Simulation summary

At the PET-OMAD-S (machine-learned potential) level, InB4Sb5 (space group R3m) shows an energy of formation of 0.38 eV/atom.

According to PET-OMAD-S (machine-learned potential), Y2ScAlN4 (space group R-3m) has an energy of formation of -1.67 eV/atom.

At the r2SCAN level, Zr2V2GeSi (space group P4mm, tetragonal) shows an energy of formation of -0.79 eV/atom.

According to PBE, TaNbO5 (space group I4mm) has an energy of formation of -2.67 eV/atom.

At the RPBE level, TaNbN2 (space group P-6, hexagonal) (remark: doubtful: it includes the strain energy of another functional's geometry) shows an energy of formation of -1.01 eV/atom.

At the PET-OMat-S (machine-learned potential) level, In4P2AsSb (space group I-42m, tetragonal) shows an energy of formation of -0.17 eV/atom.

At the SevenNet-0+D3(BJ) (machine-learned potential) level, ScInGa2O6 (space group R3, rhombohedral) shows an energy of formation of -2.28 eV/atom.

When GeS (Pnma) is measured, the formation enthalpy is -69 kJ/mol (298 K). According to PET-MAD-S 1.6 (machine-learned potential), germanium(II) sulfide (space group P6_3mc, hexagonal) has an energy of formation of -0.05 eV/atom.

At the SevenNet-0 (machine-learned potential) level, CaSbBr (space group Fmmm, orthorhombic) shows an energy of formation of -1.19 eV/atom.

According to PET-MAD-S 1.6 (machine-learned potential), KMg2Ga (space group F-43m) has an energy of formation of 0.18 eV/atom.

At the SevenNet-0 (machine-learned potential) level, MnPb3Se2Te2 (space group Pm, monoclinic) (remark: not the ground state) shows an energy of formation of -0.39 eV/atom.

At the PBEsol level, Ba2CuS3 (space group P-6) (remark: doubtful: it includes the strain energy of another functional's geometry) shows an energy of formation of -1.07 eV/atom.

At the MACE-MPA-0+D3(BJ) (machine-learned potential) level, CdZnSnO4 (space group Pmma) shows an energy of formation of -1.62 eV/atom.

According to PBEsol, Sr4WFe3O12 (space group P4/mmm) has an energy of formation of -2.28 eV/atom.

According to r2SCAN, Cd2Pb3Se2Te3 (space group Cm, monoclinic) has an energy of formation of -0.47 eV/atom.

According to PET-OMat-S (machine-learned potential), VMoN2 (space group P-3m1) has an energy of formation of -0.81 eV/atom.

As measured, SrC2 (I4/mmm) has a formation enthalpy of -18 kcal/mol, or -0.26 eV/atom (298 K). According to MACE-MPA-0 (machine-learned potential), CaC2-type strontium acetylide has an energy of formation of -0.07 eV/atom.

According to PBE, BC2N (space group P222_1, orthorhombic) has an energy of formation of -0.17 eV/atom.

At the PBEsol level, CaZnAsBr (space group R3m, rhombohedral) shows an energy of formation of -0.59 eV/atom.

At the PBE level, PbGeP2 (space group P3m1) (remark: doubtful: it includes the strain energy of another functional's geometry) shows an energy of formation of 0.09 eV/atom.

Experimentally, GeO2 (phase not stated) has a formation enthalpy of -551 kJ/mol (298 K). At the SevenNet-0 (machine-learned potential) level, fluorite-type germanium(IV) oxide shows an energy of formation of -1.07 eV/atom.

Experimentally, MgTiO3 (R-3) has a formation enthalpy of -1573 kJ/mol (geikielite, rhombohedral, 298 K). According to PBE, geikielite (MgTiO3) (space group R-3) has an energy of formation of -2.98 eV/atom.

At the PET-OMat-S (machine-learned potential) level, Pt2PdNiGe4 (space group Pm, monoclinic) shows an energy of formation of -0.41 eV/atom.

At the PBEsol level, AgCuSn2 (space group Pmm2, orthorhombic) shows an energy of formation of 0.13 eV/atom.